Calculated properties

amorphous indium zinc oxide with an atomic In:Zn ratio of 5:1, O atom (neighbours Zn at 1.98 Å (which has 4 O), In at 2.09 Å (5 O), In at 2.30 Å (6 O), In at 2.31 Å (5 O); 2.71 Å from the defect) at interstitial H (charge -1; as H on metal; nearest metals In at 1.8 Å, In at 2.6 Å, In at 2.7 Å, In at 3.0 Å and In at 3.1 Å) | LAK ΔSCF on r²SCAN geometries (remark: not checked against measurements; a learned potential made the glass; usually not the lowest form at this charge; without the cell's charged background, about 0.2 eV higher per unit of positive charge) | O 1s BE shift vs. mean O BE of the defect-free film: 0.10 eV
non-crystalline In2O3, O atom (neighbours In at 2.14 Å (which has 5 O), In at 2.16 Å (5 O), In at 2.18 Å (6 O), In at 2.24 Å (5 O)), defect-free quenched configuration #1 | HSE06 ΔSCF on r²SCAN geometries (remark: not checked against measurements; a learned potential made the glass) | O 1s BE shift vs. mean O BE of the defect-free film: 0.35 eV
α-quartz silicon dioxide [P3221], Si-site Sn adjacent to a vacancy on the O sublattice, charge +2, atom: O with 1 Si at 1.63 Å and 1 Sn at 1.93 Å, 1.9 Å from the defect | PBEsol ΔSCF on r²SCAN geometries (remark: such values missed their lab check; an unsure alignment) | O 1s core-electron binding energy shift (ΔCEBE) relative to the pristine lattice: 1.01 eV
amorphous indium gallium oxide with an atomic In:Ga ratio of 1:2, O atom (neighbours Ga at 1.81 Å (which has 4 O), In at 2.10 Å (6 O), In at 2.11 Å (6 O); 3.83 Å from the defect) at an O vacancy (charge +2; the missing O was bonded to 1 In and 2 Ga; nearest metals Ga at 1.8 Å, Ga at 2.2 Å, In at 2.7 Å, Ga at 3.5 Å and Ga at 3.5 Å) | r²SCAN ΔSCF (remark: not checked against measurements; a learned potential made the glass; includes a lasting rearrangement of the glass; without the cell's charged background, about 0.2 eV higher per unit of positive charge) | O 1s BE shift vs. mean O BE of the defect-free film: -0.50 eV
2×1-reconstructed Si(100) slab with both atoms of every dimer singly F-terminated, O atom (in OH; bonded to H, and to Si of the surface; accepting an H bond from O) of reacted H2O2 (split into 2 × OH (on Si)), adsorption density 0.85 nm⁻² | r²SCAN ΔSCF on r²SCAN+rVV10 geometries (remark: not checked against measurements; other products may be lower) | O 1s binding energy shift relative to the O atom bonded to H and O in gas-phase H2O2: -1.61 eV | initial-state part of the O 1s shift (relative to O bonded to H and O in gaseous H2O2): 0.90 eV | final-state (screening) part of the O 1s shift (relative to O bonded to H and O in gaseous H2O2): -2.51 eV
bare (0001)-oriented slab of hexagonal La2O3, O atom (in ClMoO2; bonded to Mo, and to La of the surface; one of 2 alike) of the adsorbed product of the step MoO2Cl2 → MoO2Cl* + Cl*, adsorption density 0.83 nm⁻² | r²SCAN ΔSCF on r²SCAN+rVV10 geometries (remark: its lab check passed, but had no case like this; the substrate's O line converged slowly; the product may have lower forms; a little less sure, as it converged slowly) | O 1s core-level shift with respect to the substrate line: 1.18 eV | final-state relaxation term in BE(O 1s) − BE(substrate O 1s): 0.16 eV
monoclinic HZO (HfZrO4) [Pc], interstitial O, polar orthorhombic phase, Hf and Zr in alternate (001) planes, charge 0, on the O site with 2 Zr at 2.04 to 2.16 Å and 1 Hf at 2.13 Å, atom: O with 1 O at 1.46 Å, 2 Zr at 2.08 to 2.13 Å and 1 Hf at 2.73 Å, bonded to the defect's own O | r²SCAN ΔSCF (remark: such values missed their lab check) | O 1s core-level shift relative to the same site in the perfect crystal: 2.47 eV | O 1s core-level binding energy shift relative to the average over O sites in the perfect crystal: 2.25 eV | O 1s initial-state CLS vs. the equivalent site in defect-free bulk: 2.37 eV | final-state contribution to the O 1s core-level shift relative to the same site in the perfect crystal: 0.10 eV
a-InGaZnO4 functionalized with OH at 6.9 groups/nm², O atom (bonded to O, and to O of the surface) of intact adsorbed O3, adsorption density 0.86 nm⁻² | r²SCAN ΔSCF on r²SCAN+rVV10 geometries (remark: not checked against measurements; one small patch, and a learned potential made the glass; the surface is metastable, as it has a lower form; a bond of the surface opens; less sure, as electrons probably drifted into a level that the hole pulls down) | O 1s binding energy shift relative to O bonded to O in gas-phase O3: -2.61 eV | final-state contribution ΔE_final to the O 1s BE shift from O bonded to a neighboring O in gaseous O3: -2.66 eV
rutile SnO2 [P42/mnm], N on O's site next to interstitial H, charge 0, atom: O with 3 Sn at 2.04 to 2.08 Å, 2.7 Å from the defect | HSE06 ΔSCF on r²SCAN geometries (remark: such values missed their lab check) | O 1s core-electron binding energy shift (ΔCEBE) relative to the pristine lattice: -0.16 eV
hydroxylated α-Al2O3(0001) surface with 15.3 bridging OH groups per nm², O atom (in a molecule with no bond to the surface; bonded to H and C; accepting 2 H bonds from O, donating an H bond to O) of intact adsorbed EtOH, adsorption density 0.73 nm⁻² | HSE06 ΔSCF on r²SCAN+rVV10 geometries (remark: not checked against measurements) | core-level O 1s binding-energy shift (relative to O bonded to H and C in gaseous EtOH): -2.02 eV
bare Cu(111), O atom (bonded to C and Si) of intact adsorbed Si(nPr)(OMe)3, coverage 0.67 per nm² | PBEsol ΔSCF on r²SCAN+rVV10 geometries (remark: not checked against measurements) | core-level O 1s binding-energy shift (relative to O bonded to C and Si in gaseous Si(nPr)(OMe)3, after adding the adsorbate-free surface's work function): -0.04 eV
Hf0.5Zr0.5O2 (orthorhombic) between TiN(111) contacts, O atom (bonded to 2 Ti at 2.12 to 2.32 Å and 2 Zr at 2.13 to 2.17 Å; 2.9 Å from the defect's centre; 1.6 Å into the orthorhombic Hf0.5Zr0.5O2 from the electrode's outer plane that the polarization points towards) at Al on Ti's site (in the electrode's outer plane that the polarization points towards) in a stack | LAK ΔSCF on r²SCAN geometries (remark: atoms' shifts narrowly missed their lab check; one small model of the interface; includes a wider rearrangement of the stack; atoms move off their sites; the stack's own moments are left out) | O 1s chemical shift relative to the same atom in the absence of the defect: -0.36 eV
monoclinic HfO2 [P21/c], Pb on Hf's site, charge -2, atom: O with 2 Hf at 1.95 to 2.05 Å and 1 Pb at 2.27 Å, 2.3 Å from the defect | HSE06 ΔSCF on r²SCAN geometries (remark: such values missed their lab check) | O 1s core-level shift relative to the same site in the perfect crystal: -1.04 eV | O 1s core-level binding energy shift relative to the average over O sites in the perfect crystal: -1.30 eV
non-crystalline Ga2O3, O atom (neighbours Ga at 1.82 Å (which has 4 O), Ga at 1.92 Å (5 O), Ga at 1.98 Å (4 O); 2.71 Å from the defect) at an O vacancy holding one H (charge +1; as H on metal; the missing O was bonded to 3 Ga; nearest metals Ga at 1.8 Å, Ga at 2.0 Å, Ga at 2.9 Å, Ga at 3.0 Å and Ga at 3.4 Å) | r²SCAN ΔSCF (remark: not checked against measurements; a learned potential made the glass; without the cell's charged background, about 0.2 eV higher per unit of positive charge) | O 1s BE shift vs. mean O BE of the defect-free film: 0.11 eV
amorphous HfO2 between TiN(001) electrodes with 5.2 more O per nm², O atom (bonded to 3 Hf at 2.04 to 2.18 Å; 2.5 Å from the defect's centre; 4.4 Å into the amorphous HfO2 from the electrode's outer plane) at interstitial O (4.3 Å into the amorphous HfO2 from the electrode's outer plane) in a stack | LAK ΔSCF on r²SCAN geometries (remark: atoms' shifts narrowly missed their lab check; one small model of the interface; the stack has a lower, rebuilt form; includes a wider rearrangement of the stack; atoms move off their sites) | O 1s chemical shift relative to the same atom in the absence of the defect: -0.86 eV
orthorhombic Hf0.5Zr0.5O2(100) slab supported on non-crystalline SiO2, O atom (bonded to 1 Zr at 1.89 Å and 1 Hf at 1.94 Å with an angle of 124°; 5.1 Å from the defect's centre; 0.1 Å into the orthorhombic Hf0.5Zr0.5O2 from the interface) at an O vacancy (charge 0; 0.7 Å into the amorphous SiO2 from the interface) in a stack | r²SCAN ΔSCF on HSE06 geometries (remark: atoms' shifts narrowly missed their lab check; one small model of the interface; the alloy is an ordered stand-in; atoms move off their sites; not converged with the cell's size) | O 1s chemical shift relative to the same atom in the absence of the defect: -1.74 eV
bare GaN(10-10) surface, O atom (in C2H3O2; bonded to C, and to Ga of the surface; one of 2 alike) of reacted acetic acid (split into C2H3O2 (on Ga) and H (on N)), adsorption density 1.01 nm⁻² | HSE06 ΔSCF on r²SCAN+rVV10 geometries (remark: not checked against measurements; other products may be lower) | O 1s binding energy shift relative to O bonded to C in gas-phase AcOH: -0.73 eV
amorphous phase of In-Ga-Zn-O with 5:1:6 cation stoichiometry, O atom (neighbours Ga at 1.86 Å (which has 4 O), Zn at 1.99 Å (4 O), Zn at 2.05 Å (4 O), Zn at 2.14 Å (4 O)), defect-free quenched configuration #3 | LAK ΔSCF on r²SCAN geometries (remark: not checked against measurements; a learned potential made the glass) | O 1s BE shift vs. mean O BE of the defect-free film: 0.94 eV
all-amorphous HfO2-on-Al2O3 stack, O atom (bonded to 2 Al at 1.73 to 2.11 Å and 1 Hf at 2.00 Å; 3.4 Å from the defect's centre; 0.5 Å into the amorphous Al2O3 from the interface) at interstitial H (charge +1; 1.9 Å into the amorphous Al2O3 from the interface) in a stack | HSE06 ΔSCF (remark: atoms' shifts narrowly missed their lab check; one small model of the interface) | O 1s chemical shift relative to the same atom in the absence of the defect: 0.18 eV
Al0.25Ga0.75N(0001) with an overlayer of Al2O3, O atom (bonded to 2 Al at 1.78 to 1.96 Å and 1 Ga at 1.94 Å; 1.1 Å into the amorphous Al2O3 from the interface at the Ga face (0001) of Al0.25Ga0.75N) in a stack | r²SCAN ΔSCF on HSE06 geometries (remark: atoms' shifts narrowly missed their lab check; one small model of the interface; the glass has partly ordered) | O 1s chemical shift from the average binding energy in the bulk-like region of the amorphous Al2O3: 0.01 eV
HfO2-on-SiO2 dielectric stack on the (001) surface of silicon, O atom (bonded to 2 Si at 1.64 to 1.67 Å with an angle of 141°; 3.4 Å from the defect's centre; 1.0 Å into the amorphous SiO2 from the Si/SiO2 interface at the channel's upper face) at a Si dangling bond (backed by three Si) (charge 0; spin moment 1 μB; 0.6 Å into the Si from the Si/SiO2 interface at the channel's upper face) in a stack | HSE06 ΔSCF (remark: atoms' shifts narrowly missed their lab check; one small model of the interface; the mean of any spin-split line) | O 1s chemical shift relative to the same atom in the absence of the defect: -0.01 eV
SiO2/Si(110) stack, O atom (bonded to 2 Si at 1.61 to 1.65 Å with an angle of 135°; 3.3 Å from the defect's centre; 0.5 Å into the amorphous SiO2 from the interface) at a Si dangling bond (backed by three Si, a centre of the Pb family) (charge 0; spin moment 1 μB; 1.0 Å into the Si from the interface) in a stack | PBEsol ΔSCF on HSE06 geometries (remark: atoms' shifts narrowly missed their lab check; one small model of the interface; the mean of any spin-split line) | O 1s chemical shift relative to the same atom in the absence of the defect: -0.02 eV
amorphous Al2O3 on cubic bixbyite In2O3(001), O atom (bonded to 3 Al at 1.78 to 2.06 Å; 2.2 Å from the defect's centre; 5.4 Å into the amorphous Al2O3 from the interface) at interstitial H (charge +1; 4.2 Å into the amorphous Al2O3 from the interface) in a stack | PBEsol ΔSCF on HSE06 geometries (remark: atoms' shifts narrowly missed their lab check; one small model of the interface; includes a wider rearrangement of the stack) | O 1s chemical shift relative to the same atom in the absence of the defect: 0.73 eV | contribution of initial-state effects to the oxygen 1s XPS shift compared with the same atom without the defect: 0.85 eV | final-state relaxation contribution to the O 1s BE shift vs. the same atom with no defect: -0.12 eV
amorphous In-Ga oxide (In:Ga = 1:1), O atom (of those within 4 Å) whose 1s level changes most at interstitial H (charge -1) | HSE06 ΔSCF on r²SCAN geometries (remark: not checked against measurements; a learned potential made the glass; without the cell's charged background, about 0.2 eV higher per unit of positive charge; some sites include a lasting rearrangement of the glass; most sites probably have a lower form) | O 1s XPS binding-energy shift from the element's mean in the defect-free film (16-site average): -0.20 eV | E_b(O 1s, lowest of 16 sites) − E_b(O 1s, defect-free film mean): -0.80 eV | ΔBE(O 1s) relative to the O mean in the defect-free film (max of 16 sites): 0.59 eV | O 1s core-level shift (CLS) from the mean O 1s binding energy of the defect-free film, averaged over the 5 sites with 2 In and 1 Ga nearest neighbours: -0.43 eV | O 1s core-level shift (CLS) from the mean O 1s binding energy of the defect-free film, averaged over the 6 sites with 1 In and 2 Ga nearest neighbours: -0.02 eV
clean Al(111), O atom (bonded to C, and to Al of the surface; accepting an H bond from O) of intact adsorbed acetylacetone (enol), adsorption density 0.91 nm⁻² | PBEsol ΔSCF on r²SCAN+rVV10 geometries (remark: not checked against measurements) | core-level O 1s binding-energy shift (relative to O bonded to C in gaseous Hacac, after adding the adsorbate-free surface's work function): -1.66 eV
amorphous phase of In-Ga-Zn-O with 4:2:3 cation stoichiometry, O atom (neighbours Zn at 1.94 Å (which has 4 O), Ga at 1.99 Å (5 O), In at 2.06 Å (5 O); 2.38 Å from the defect) at an O vacancy holding one H (charge -1; as H on metal; the missing O was bonded to 3 In and 1 Zn; nearest metals In at 2.2 Å, In at 2.2 Å, Zn at 2.3 Å, In at 2.3 Å and Ga at 3.2 Å) | r²SCAN ΔSCF (remark: not checked against measurements; a learned potential made the glass; it may ionize in a larger cell; metals trap two of the electrons, and in HSE06 such forms are almost never as stable as charge +1; without the cell's charged background, about 0.2 eV higher per unit of positive charge) | O 1s BE shift vs. mean O BE of the defect-free film: -0.76 eV
amorphous In-Ga-Zn oxide (In:Ga:Zn = 5:1:3), O atom (of a hydroxyl; neighbours In at 2.24 Å (which has 6 O), In at 2.31 Å (5 O), In at 2.33 Å (6 O); H at 0.982 Å; 0.98 Å from the defect) at interstitial H (charge -1; as a hydroxyl; nearest metals In at 2.4 Å, In at 2.6 Å, In at 2.6 Å, Ga at 2.7 Å and In at 3.0 Å) | r²SCAN ΔSCF (remark: a learned potential made the glass; the structure isn't a minimum in HSE06; it may ionize in a larger cell; metals trap two of the electrons, and in HSE06 such forms are almost never as stable as charge +1; without the cell's charged background, about 0.2 eV higher per unit of positive charge) | O 1s BE shift vs. mean O BE of the defect-free film: 1.06 eV
amorphous Al2O3 on single-layer MoS2, O atom (bonded to 1 S at 1.53 Å and 1 Al at 1.87 Å with an angle of 149°; 0.0 Å from the defect's centre; 0.2 Å into the amorphous Al2O3 from the interface) at an O dangling bond (backed by one Al) (charge +1; 0.2 Å into the amorphous Al2O3 from the interface) in a stack | HSE06 ΔSCF on HSE06+D3(BJ) geometries (remark: atoms' shifts narrowly missed their lab check; one small model of the interface; atoms move off their sites) | ΔBE(O 1s) vs. the interior mean of defect-free amorphous Al2O3: 1.64 eV
amorphous gallium zinc oxide with an atomic Ga:Zn ratio of 2:1, O atom (neighbours Ga at 1.80 Å (which has 4 O), Ga at 1.90 Å (6 O), Zn at 1.99 Å (4 O)), defect-free quenched configuration #2 | r²SCAN ΔSCF (remark: not checked against measurements; a learned potential made the glass) | O 1s BE shift vs. mean O BE of the defect-free film: -0.54 eV
amorphous SiO2 on rutile SnO2(101), O atom (bonded to 2 Sn at 1.95 to 1.97 Å with an angle of 134°; 3.1 Å into the rutile SnO2 from the interface) in a stack | PBEsol ΔSCF on HSE06 geometries (remark: atoms' shifts narrowly missed their lab check; one small model of the interface) | core-level O 1s binding-energy shift (relative to the mean line inside the rutile SnO2): -1.24 eV | initial-state part of the O 1s shift (relative to the mean line inside the rutile SnO2): -1.24 eV | final-state (screening) part of the O 1s shift (relative to the mean line inside the rutile SnO2): 0.00 eV
amorphous gallium zinc oxide with an atomic Ga:Zn ratio of 1:5, O atom (neighbours Zn at 1.84 Å (which has 3 O), Zn at 1.89 Å (4 O), Zn at 1.94 Å (4 O); 2.89 Å from the defect) at an O vacancy (charge 0; the missing O was bonded to 1 Ga and 2 Zn; nearest metals Ga at 1.6 Å, Zn at 1.7 Å, Zn at 2.4 Å, Zn at 2.8 Å and Zn at 2.8 Å) | HSE06 ΔSCF on r²SCAN geometries (remark: not checked against measurements; a learned potential made the glass) | O 1s BE shift vs. mean O BE of the defect-free film: -0.68 eV
hydroxylated monoclinic ZrO2(-111), with 4.5 bridging OH per nm², O atom (bonded to Ru, and to Zr of the surface; one of 2 alike) of intact adsorbed RuO4, coverage 0.75 per nm² | PBEsol ΔSCF on r²SCAN+rVV10 geometries (remark: not checked against measurements; a bond of the surface opens; less sure, as electrons probably drifted into a level that the hole pulls down) | O 1s binding energy shift relative to O bonded to Ru in gas-phase RuO4: -4.00 eV